Computed values

Crystal  Symmetry  Case  Theory  Result
(103)-oriented intermetallic Nb₃Au₂ surface  I4/mmm  top layer Nb, then Au  r2SCAN  work function 4.07 eV
antifluorite sodium selenide  -  arsenic at the selenium position (As_Se)  r²SCAN+rVV10 with HSE06 band edges  emission width at 300 K (hole capture at charge -1) 0.39 eV